Q: What does r2SCAN give for a (11-20) slab of Y3Rh2AgIn3 [P-62m] (outermost layer Y, subsurface Rh2Ag)?
A: The work function Φ is 3.51 eV.

Task: estimate the r2SCAN result for a (11-20) slab of BaSrCaMgSi2O8 [P3m1] (outermost layer 2 O, subsurface BaSrCaMgSi2O4, from the bulk band edges).
Answer: CBM depth below vacuum 0.62 eV

Q: What does r2SCAN+rVV10 give for a (001) slab of HgIn4Te3 [Pmn2_1] (outermost layer HgTe3, subsurface 3 In and, on the other side, outermost layer In, subsurface 3 In)?
A: The average surface energy is 0.37 J m⁻² and the mean tensile surface stress averaged over in-plane directions is 0.4 N/m.

Task: estimate the HSE06 result for a (001) slab of LiMo2SbO8 [C2/c] (outermost layer half a plane of LiO2, subsurface O, from the bulk band edges).
Answer: ionisation energy 8.00 eV

Task: estimate the r2SCAN result for a (010) slab of TmWO4Cl [P-1] (outermost layer Cl, subsurface O) (remark: 4f levels left out).
Answer: filled surface-state position with respect to the VB maximum 0.14 eV and isotropic part of the surface stress tensor (positive for tension) 0.4 N/m

Task: estimate the HSE06 result for a (101) slab of RbGdTe4 [P4/nbm] (outermost layer Te, subsurface Te and RbGd, from the bulk band edges).
Answer: ionisation energy 3.96 eV

Q: What does HSE06 give for W_i diffusion in hexagonal La2O3 (q=+2)?
A: The Em in the (0 0 1) plane is 2.09 eV.

Q: What does r2SCAN+rVV10 give for C14H6Ag2N2NiO10 [P-1]?
A: The calculated bandgap energy is 2.10 eV.

Q: What does HSE06 give for an indium-on-cadmium substitution (In_Cd) in CdZnSe2 [P-4m2]?
A: The charge-state transition level (0/+) referenced to the VBM is 1.82 eV and the donor ionization energy (0/+) is 0.02 eV.

Task: estimate the r2SCAN with HSE06 band edges result for a native arsenic interstitial (As_i) in CuAu-ordered Ga2AsP (at the chemical potential limit most favorable to the defect).
Answer: defect formation energy ΔHD,q (q = +3, EF = EV) 3.38 eV, defect formation energy ΔHD,q (q = +2, EF = EV) 3.54 eV, defect formation energy ΔHD,q (q = +1, EF = EV) 3.04 eV, defect formation energy ΔHD,q (q = 0, EF = EV) 3.80 eV and defect formation energy ΔHD,q (q = -1, EF = EV) 4.76 eV

Q: What does r2SCAN give for CrP4 [C2/c]?
A: The calculated bandgap energy is 0.15 eV.

Task: estimate the HSE06 result for nitrogen at an interstitial site paired with antisite silicon on the carbon sublattice (N_i–Si_C) in 4H-SiC (remark: Si_C–N_i(0) is lower with its parts further apart; Si_C–N_i can rearrange into a lower defect; N_i can rearrange into a lower defect).
Answer: pair binding energy for neutral defects (> 0 is attractive) 0.20 eV